DFT results

At the r²SCAN+rVV10 level, a LaN(100)/cubic LaAlO3(100) junction shows a work per unit area to separate the interface into two free surfaces of 3.21 J m-2, a shortest interatomic distance across the interface of 1.93 Å and an interface dipole potential step ΔV of -0.966 eV.